DFT results

r2SCAN+U predicts that MoO(PO4) (space group Pnma) has an electron density of states mass of 2.3 m_e, an effective density of conduction states at 300 K of 8.6e+19 per cm³, a distance to the next conduction band of its spin of 0.19 eV, a hole mass of 6.5 m_e, a hole density of states mass of 8.0 m_e and an effective density of valence states at 300 K of 5.6e+20 per cm³. r²SCAN gives tetragonal CaNiGe (space group P4/nmm) an absorption of a small sphere in water (400 to 700 nm) of 23 μm²/μm³ and an absorption of a small sphere in water (700 to 1350 nm) of 9.9 μm²/μm³. r²SCAN predicts that monoclinic CsBaSiO3(OH) (space group P2_1) has a mean electron effective mass of 0.51 electron masses. r²SCAN gives Th6CoTl2 (space group P-62m) a reflectance (450 nm) of 65 %, a reflectance (550 nm) of 70 %, a reflectance (633 nm) of 69 % and a reflectance (650 nm) of 70 %. r²SCAN gives BaMg2Ag2Ga2 (space group R-3m) an interband ε2 (3 eV) of 13 and an interband ε2 (5 eV) of 3.6. r²SCAN gives tetragonal Y2Pt4CuGe3 (space group P-4m2) a volume of 18.1 Å³ per atom. r²SCAN predicts that orthorhombic Sc2Zn2In (space group Cmmm) has an electrons per atom (filled shells, Sc 3d) of 2.0, a band centre from the Fermi level (filled shells, Sc 3d) of -1.54 eV, an electrons per atom (filled shells, Zn 3d) of 9.9, a band centre from the Fermi level (filled shells, Zn 3d) of -7.42 eV, an electrons per atom (filled shells, In 5s) of 1.3 and a band centre from the Fermi level (filled shells, In 5s) of -5.93 eV. r2SCAN+U gives triclinic Na2NiZr(P2O7)2 (space group P1) a net magnetic moment of 0.00 μB per atom. r²SCAN predicts that monoclinic Tl2Cd3F8 (space group C2/m) has an energy above hull of 51 meV/atom, a cohesive energy of 3.37 eV/atom, a density of 5.98 g/cm³ and a formation energy with spin-orbit coupling of -2.230 eV/atom. r²SCAN predicts that tetragonal Ca2YInO (space group P4/mmm) has a mean Bader charge (Ca) of 1.31 e, a mean Bader charge (Y) of 1.51 e, a mean Bader charge (In) of -2.56 e and a mean Bader charge (O) of -1.56 e. r2SCAN+U predicts that monoclinic CoPO4 (space group P2_1/c) has an electron mass (at 20° from the normal to the bc plane) of 3.0 m_e and an electron mass (along b) of 43 m_e. HSE06 gives orthorhombic NaLaZr2O6 (space group Imm2) a computed band gap of 5.27 eV. r2SCAN+rVV10 predicts that Sr2InN (space group Cmcm) (remark: metallic, and in good metals electrons carry most of the heat) has a bulk over shear modulus of 1.56, a longitudinal sound speed of 3.93 km/s, a transverse sound speed of 2.31 km/s, a mean sound speed of 2.56 km/s, a Debye temperature of 258 K and a minimum lattice thermal conductivity of 0.55 W/(m K). r²SCAN gives tetragonal CaMnRuAs2 (space group I-4m2) a field gradient Vzz (Ca) of -0.71 ×10²¹ V/m², a field gradient's asymmetry (Ca) of 0.50, a quadrupole coupling size (Ca) of 0.698 MHz, a highest NQR line (Ca) of 0.146 MHz, a field gradient Vzz (Mn) of 3.18 ×10²¹ V/m² and a field gradient's asymmetry (Mn) of 0.58. r²SCAN predicts that tetragonal SrScMgPt2 (space group I-4m2) has a shear modulus of 30.2 GPa, a Young's modulus of 80.6 GPa, a Poisson ratio of 0.34, a density of 8.12 g/cm³, a hydrostatic bulk modulus of 81.2 GPa and a universal anisotropy index of 0.27. r²SCAN predicts that SrRh2GaSi (space group P4/nmm) has a mean Bader charge (Sr) of 1.38 e, a mean Bader charge (Rh) of -1.04 e, a mean Bader charge (Ga) of 0.25 e and a mean Bader charge (Si) of 0.44 e.